First-principles data

Formula  Symmetry  Theory  Result
rhombohedral ReTiInO7  R3  r2SCAN  net moment 0.0 μB/atom
monoclinic PbCaP2Se6  P2_1  HSE06  calculated least direct gap 2.88 eV